DFT results

## gaseous ZrCl3(NSi2H6)⁻, doublet, anion of: trichloro(disilylamido)zirconium
ωB97X-D3(BJ) results
Hirshfeld spin population on the disilylamido ligand: 0.09